DFT results

1. Zn3Au (No. 221): MACE-MPA-0 (machine-learned potential) incompressibility 92 GPa
2. ordered Ta0.5Nb0.5Te4 (No. 89): PET-MAD-S 1.6 (machine-learned potential) incompressibility 29 GPa
3. GeSe2 (No. 164): PBE+D3(BJ) incompressibility 37 GPa
4. NiMn3N (No. 123): PET-OMat-S (machine-learned potential) incompressibility 148 GPa